Computed values

| compound | symmetry | method | mean atomic volume [Å^3/atom] |
|---|---|---|---|
| intermetallic PtCdIn | R-3m | r2SCAN | 21.8 |